Calculated properties

DFT-r2SCAN gives interstitial O near the a-HfO₂/a-In₂O₃ interface (5.0 Å into the amorphous In2O3 from interface 2, bonded to 2 In + 1 O at charge +2, bonded to 3 In at charge -2) (remark: one site in one model; shallow levels aren't counted; includes a wider rearrangement of the stack; the defect moves or rebonds away from this site; its depth differs with its charge) a stable charge with the Fermi level at the VBM of amorphous In2O3 of 2 e and a stable charge with the Fermi level at the CBM of amorphous In2O3 of 0.00 e.